At the DFT-r2SCAN level, InAlP2 (P-4m2) with Si on 6.25% of the In sites (6.8×10²⁰ cm⁻³) (ordered alloy, periodic array of neutral dopants, at the undoped r2SCAN lattice, no spin-orbit coupling) (remark: not checked against measurements) shows a doping-induced valence band edge shift (aligned at the host cores) of -0.050 eV, a spectral weight retained by the valence band edge of 95 %, a fraction of the valence band edge state on silicon of 0.3 %, an energy shift of the bottom of the conduction band on doping, with the cores of the host atoms lined up of -0.079 eV, a spectral weight retained by the conduction band edge of 94 % and a CBM weight on Si of 4.5 %.
At the DFT-r2SCAN level, Mo-segregated Ir(111)/wz-AlN(000-1) coincidence interface, N-terminated (1 solute per 0.77 nm², 4:3 surface unit cell match, twist angle 30°, AlN strain 1% and 1%) (remark: not checked against measurements; an idealized interface, with no sites tried inside the AlN; the fracture surfaces are metastable; includes a transfer of charge that parted faces wouldn't have) shows a surface segregation energy, substitutional solute in bulk Ir to the AlN fracture surface, negative if bound of -0.19 eV.
At the one-shot HSE06 on r²SCAN+rVV10 orbitals and geometries level, an unsupported (-111) nanosheet comprising 6 cationic layers of m-Hf0.5Zr0.5O2 (P21/c) (Hf–Zr plane-alternated film, 2×1 periodicity, bare, 2 La_Hf and 1 V_O per cell of area 88 Å², dopants in the middle layers) (remark: not checked against measurements; the k-mesh can miss a band edge) shows an ionization energy of the surface with the higher vacuum level of 7.64 eV, an ionisation potential referenced to the lower of the two faces' vacuum levels of 7.31 eV, an electron affinity (E_vac − E_C), higher-E_vac face of 2.63 eV, an electron affinity (E_vac − E_C), lower-E_vac surface of 2.30 eV and a calculated energy band gap (counting any surface states) of 5.0 eV.
At the r²SCAN+rVV10 level, an O atom (in HO4Ru; bonded to Ru, and to Ge of the surface) of reacted RuO4 (turned into HO4Ru (with H from the slab, on Ge)) on Ge(100)-(2×1):H,OH with one of each on every dimer and all OH along the same edge of the row (θ = 0.78 nm⁻²) (remark: other products may be lower) shows an O–Ru bond length of 1.94 Å, an interatomic distance of the O-Ge bond (adsorbate to substrate) of 1.77 Å and a height above the topmost non-hydrogen atom of the adsorbate-free surface of 0.1 Å.
At the DFT-HSE06 level, the silicon-tungsten pair (Si_Hf–W_Hf) in ordered Hf0.5Zr0.5O2 in #7 (polar orthorhombic phase, Hf and Zr in alternate (001) planes, charge 0, spin 1, about C1 symmetry, nucleus: Zr with 7 O at 2.11 to 2.30 Å, 3.36 Å from the atom with the most spin) (remark: not checked against measurements) shows a quadrupole interaction constant eQV_zz/h for zirconium-91 of -41.0 MHz and a η of 0.83.
According to DFT-r2SCAN, polar orthorhombic (Pca21) HfO2 with La on 12.5% of the cation sites and compensating vacancies on 3.12% of the O sites, with the dopants filling adjacent cation planes in turn, normal to the polar phase's b axis (stress-free, Hf28La4O62 cell, single domain, axis 1 the long one and 3 along the polarization as counted from fluorite) (remark: not checked against measurements) has an elastic stiffness constant C11 of 310 GPa, an elastic stiffness constant C22 of 350 GPa, an elastic stiffness constant C33 of 358 GPa, an elastic stiffness constant C23 of 119 GPa, an elastic stiffness constant C13 of 98 GPa and an elastic stiffness constant C12 of 122 GPa.
According to ωB97M-V/SMD//B3LYP-D4, the third transition state in the aqueous cleavage of the Si-N bond of Si(NH2)3-NH2 (a cluster model of silicon nitride) by F⁻ (6 further explicit waters, etchant at 1 mol/L, associative path; at this point: Si-N breaks) has a WBI of the Si–N bond to the leaving group of 0.09, an intrinsic atomic orbital (IAO) charge on the Si center of 1.84 e and an intrinsic atomic orbital (IAO) charge of the departing nitrogen of -0.86 e.
According to DFT-r2SCAN, an O atom (bonded to 4 In; to 3 In without the defect; 3.55 Å from the defect) at interstitial H (charge -1; as a hydroxyl; nearest metals Zn at 2.5 Å, In at 2.6 Å, In at 2.6 Å, Ga at 2.6 Å and In at 2.9 Å) in amorphous mixed oxide of indium, gallium and zinc in the atomic proportions 3:1:1 (remark: such values missed their lab check; a learned potential made the glass; metals trap two of the electrons, and in HSE06 such forms are almost never as stable as charge +1; includes a lasting rearrangement of the glass) has a nuclear quadrupole coupling constant C_Q of ¹⁷O of 4.44 MHz and a quadrupole asymmetry parameter η of 0.72.